Computed values

C$_{13}$H$_{20}$N$_2$O$_5$ [C2/c, #15] by r2SCAN+rVV10 -> formation energy from the elements -0.34 eV per atom